Formula  Symmetry  Case  Theory  Result
C4H12Br2CuN20  P4nc  on the lattice of C4H12Cl2CuN20  PBEsol+D3(BJ)  total magnetic moment per atom 0.03 μB per atom
monoclinic C4H3Cl2NS  P21/c, #14  P = 3 GPa  PET-OMAD-S+D3(BJ) (machine-learned potential)  minimum optical phonon frequency ω_min at the Γ point (imaginary modes negative) 31.27 cm⁻¹
tetragonal Ca4AsSe2Cl  I4/mmm, #139  -  r²SCAN  incompressibility 46 GPa
trigonal Hg3Zn3SSe5  P3m1, #156  +3.6% biaxial (0001) strain at constant perpendicular cell length  HSE  calculated Eg^dir 0.542 eV